DFT results

## glassy Hf–Y–O (30.2 at.% Hf, 3.7 at.% Y and 66 at.% O)
r²SCAN with HSE06's shift results
remark: a learned potential made the glass
calculated optical band gap (Tauc): 5.42 eV
refractive index at 633 nm: 2.094

## glassy SiC0.562 (density 2.368 g/cm³)
r²SCAN+rVV10 results
remark: a learned potential made the glass
p: -5.9 GPa

## amorphous Hf59Al18Zr18Si5 oxide
r2SCAN meta-GGA results
remark: a learned potential made the glass
DC dielectric constant: 17.3

## amorphous Zr64Y20Hf16 oxynitride with 28% N
r²SCAN+rVV10 results
remark: a learned potential made the glass
mass density ρm: 6.142 g/cc
elastic modulus: 142 GPa
average coordination number of the cations: 6.12
avg. bond length: 2.184 Å
formation energy per atom (E_form): -3.11 eV/atom

## glassy Si–La–Y–O–N (22.8 at.% Si, 14.8 at.% La, 2.4 at.% Y, 37.2 at.% O and 22.8 at.% N)
r²SCAN+rVV10 results
remark: a learned potential made the glass
mass density ρm: 4.596 g/cc
elastic modulus: 105 GPa
average coordination number of the cations: 5.24
avg. bond length: 2.164 Å
formation energy per atom (E_form): -2.60 eV/atom

## glassy Nb–Ta–Hf–O (15.6 at.% Nb, 10.7 at.% Ta, 2.6 at.% Hf and 71.1 at.% O)
r²SCAN+rVV10 results
remark: a learned potential made the glass
mass density ρm: 5.761 g/cc
elastic modulus: 79.5 GPa
average coordination number of the cations: 5.69
avg. bond length: 1.977 Å
formation energy per atom (E_form): -2.97 eV/atom

## melt-quenched amorphous CoFeTaNi (atomic ratio Co:Fe:Ta:Ni = 38:25:19:18)
r2SCAN meta-GGA results
remark: a learned potential made the glass
mass density ρm: 10.87 g/cc
mean number of nearest neighbours: 12.5
avg. bond length: 2.610 Å
formation energy per atom (E_form): 0.0367 eV/atom

## glassy Ge2Te3
r²SCAN with HSE06's shift results
remark: a learned potential made the glass
refractive index at 1550 nm: 4.795

## amorphous Hf45Nb29Zr26 oxide
r²SCAN+rVV10 results
remark: a learned potential made the glass
mass density ρm: 6.976 g/cc
elastic modulus: 132 GPa
average coordination number of the cations: 6.36
avg. bond length: 2.087 Å
formation energy per atom (E_form): -3.43 eV/atom

## glassy In–Mg–O (37.4 at.% In, 3.3 at.% Mg and 59.3 at.% O)
r²SCAN+rVV10 results
remark: a learned potential made the glass
mass density ρm: 6.711 g/cc
elastic modulus: 115 GPa
average coordination number of the cations: 5.56
avg. bond length: 2.153 Å
formation energy per atom (E_form): -1.85 eV/atom

## amorphous N50Si50 at 2.971 g/cm³
r²SCAN with HSE06's shift results
remark: a learned potential made the glass; this method failed a lab check: refractive index
refractive index at 633 nm: 2.414

## glassy Hf–Ta–O (16.4 at.% Hf, 14.5 at.% Ta and 69.1 at.% O)
r²SCAN+rVV10 results
remark: a learned potential made the glass
mass density ρm: 8.671 g/cc
elastic modulus: 124 GPa
average coordination number of the cations: 6.15
avg. bond length: 2.054 Å
formation energy per atom (E_form): -3.38 eV/atom

## glassy SiC:H (40 at.% Si, 36 at.% C and 24 at.% H, density 2.502 g/cm³)
r2SCAN meta-GGA results
remark: a learned potential made the glass
DC dielectric constant: 10.1

## amorphous In73W16Ga11 oxide
r²SCAN+rVV10 results
remark: a learned potential made the glass
mass density ρm: 6.795 g/cc
elastic modulus: 94.0 GPa
average coordination number of the cations: 5.44
avg. bond length: 2.082 Å
formation energy per atom (E_form): -1.90 eV/atom

## glassy In–Si–Sn–O (17.4 at.% In, 10.9 at.% Si, 8 at.% Sn and 63.8 at.% O)
r2SCAN meta-GGA results
remark: a learned potential made the glass
DC dielectric constant: 11.2

## glassy SbTeS (atomic ratio Sb:Te:S = 49:32:19)
r2SCAN meta-GGA results
remark: a learned potential made the glass
DC dielectric constant: 49.8

## glassy In–Al–W–O (29.2 at.% In, 6.5 at.% Al, 2.7 at.% W and 61.6 at.% O)
r2SCAN meta-GGA results
remark: a learned potential made the glass
DC dielectric constant: 14.1

## glassy Hf–Zr–Si–O (20.3 at.% Hf, 8 at.% Zr, 5 at.% Si and 66.7 at.% O)
r²SCAN with HSE06's shift results
remark: a learned potential made the glass
calculated optical band gap (Tauc): 5.42 eV
refractive index at 633 nm: 2.051

## glassy Si–La–Al–O (23.6 at.% Si, 7.1 at.% La, 4.6 at.% Al and 64.7 at.% O)
r²SCAN with HSE06's shift results
remark: a learned potential made the glass
refractive index at 633 nm: 1.607

## glassy Sn–Zn–Si–O (18.5 at.% Sn, 9.1 at.% Zn, 8.7 at.% Si and 63.6 at.% O)
r²SCAN with HSE06's shift results
remark: a learned potential made the glass
refractive index at 633 nm: 1.896

## melt-quenched amorphous CoFeCrB (atomic ratio Co:Fe:Cr:B = 39:26:10:25)
r2SCAN meta-GGA results
remark: a learned potential made the glass
mass density ρm: 7.577 g/cc
mean number of nearest neighbours: 12.0
avg. bond length: 2.419 Å
formation energy per atom (E_form): 0.0399 eV/atom

## glassy Si–Mg–Y–O (19.1 at.% Si, 10.3 at.% Mg, 8.8 at.% Y and 61.8 at.% O)
r2SCAN meta-GGA results
remark: a learned potential made the glass
DC dielectric constant: 8.53

## glassy AsSbTeS (atomic ratio As:Sb:Te:S = 35:25:16:24)
r²SCAN with HSE06's shift results
remark: a learned potential made the glass; this method failed a lab check: Tauc gap, between like materials
calculated optical band gap (Tauc): 0.877 eV

## glassy Hf–Mg–Ta–O (22.4 at.% Hf, 6.2 at.% Mg, 5.9 at.% Ta and 65.6 at.% O)
r2SCAN meta-GGA results
remark: a learned potential made the glass
DC dielectric constant: 18.0